formula  symmetry  case  functional  result  lab value
CsPSSe2  Immm  -  r²SCAN+SOC  calculated E_gap 1.7 eV  -
Pb3CdSnTe5 (lead cadmium tin telluride)  Cm  (010) slab, thickness t = 9.0 Å  vdW-DF2  ionization potential 5.1 eV  -
rutile (TiO2)  -  -  r²SCAN+rVV10  calculated direct band gap 2.171 eV  smallest direct gap = 3.2 eV (rutile)
Sc4Al3N7  C2/m  neutral Al vacancy (site 1 of 2), 42-atom cell  DFT-r2SCAN  mean outward relaxation of the nearest neighbours around the defect 0.159 Å; max. displacement of host atoms 0.226 Å  -
ZnIn2SnSb4 (zinc indium tin antimonide)  I-42m  (100) slab, thickness t = 6.4 Å  DFT-r2SCAN  calculated direct band gap 0.359 eV  -
delta-WN  P-6m2  B substituting for N, 5.56% B  DFT-HSE06  density of electronic states g(E) within roughly 0.4 eV on either side of the Fermi level 0.370 states/eV per atom  -
Ni-Cu-In compound NiCuIn3  P3m1  -  DFT-PBEsol  density of electronic states g(E) within roughly 0.4 eV on either side of the Fermi level 0.264 states/eV per atom  -
Ca-Nb-Rh compound CaNbRh2  P4/mmm  -  SCAN+rVV10  density of electronic states g(E) within roughly 0.2 eV on either side of the Fermi level 0.686 states/eV per atom; Fermi velocity averaged over the Fermi surface 3.003 10⁵ m/s  -
Ti-Ni-Al compound TiNi2Al5  I4/mmm  (100) slab, thickness t = 7.8 Å  SG4  density of electronic states g(E) within roughly 0.2 eV on either side of the Fermi level 0.543 states/eV per atom  -
LiGeBiTe3(11-20) surface  P3m1  thickness t = 4.3 Å  DFT-r2SCAN  calculated E_gap 1.4 eV  -
Pt5SnP (platinum tin phosphide)  P4/mmm  Pd_Pt (11-fold site), 1 of 20 replaced  DFT-r2SCAN  ΔE_sub -0.3 eV  -
Cs2NaFeH6 (cesium sodium iron hydride)  P-3m1  (11-20) slab, thickness t = 9.2 Å  DFT-PBEsol  electron affinity χ 2.3 eV  -